Simulation summary

Ca2MgAsP (Cmc21) by HSE => computed least direct gap 2.26 eV, computed band gap with spin-orbit coupling 1.93 eV
Cu4TeSe2S (I-4) by r²SCAN => reflectance (450 nm) 18 %, reflectance (550 nm) 77 %, reflectance (633 nm) 84 %, reflectance (650 nm) 85 %